Calculated properties

Within DFT (PBEsol), the band of the antisymmetric C-H stretch of CH3 bonded to N (the lower in wavenumber of 2 such; one mode per cell) at the reacting site after the step SiMe3(NMe2) → SiMe3* + NMe2* on bare monoclinic ZrO$_{2}$ ($\bar{1}$11) slab (cell area 1.3 nm²) (remark: the product may have lower forms) is found to have a mean length of the stretching bonds of 1.110 Å.